When PtSe2 (Pa-3, cubic) is calculated with MACE-MPA-0 (machine-learned potential), the bulk modulus is 93 GPa.
We ran EAM (force field) on AlAg3Au4 (P4/mmm, tetragonal) (remark: doubtful: it relaxed to a cell whose proportions differ from the given one's by over 8%) and found that its bulk modulus is 131 GPa.
We ran SevenNet-l3i5 (machine-learned potential) on Sc3GaO (Cmcm) and found that its bulk modulus is 91 GPa.
When Fe3Ni4 (Immm) is calculated with EAM (force field), the bulk modulus is 251 GPa.
When Cs2MgBr4 (I4/mmm) is calculated with HSE06 hybrid DFT, the bulk modulus is 15 GPa.
We ran rev-vdW-DF2 on ordered Mo0.5W0.5SSe (P2/m, monoclinic) and found that its bulk modulus is 53 GPa.
When Pt2CoFe (Cm, monoclinic) is calculated with GGA-PBEsol, the bulk modulus is 241 GPa.
We ran MACE-MPA-0 (machine-learned potential) on BeV2O6 (C2) (remark: doubtful) and found that its bulk modulus is 103 GPa.